Simulation summary

Crystal, Symmetry, System, Functional, Result
chalcopyrite zinc tin antimonide, -, under biaxial strain of -3% in the (110) plane, MACE-MPA-0 (machine-learned potential), strain energy per atom 13.98 meV per atom; mean in-plane stress (negative in compression) -2.297 GPa
ordered NiVSi1.5Ge0.5, "P4mm, tetragonal", -, RPA@r²SCAN, heat of formation -0.13 eV/atom
B1 Ru6 Si2, "P-62m, hexagonal", -, HSEsol, theoretical E_gap 0.00 eV
V6OsCo, Pm-3, -, SevenNet-l3i5 (machine-learned potential), average volume per atom 13.1 Å³/atom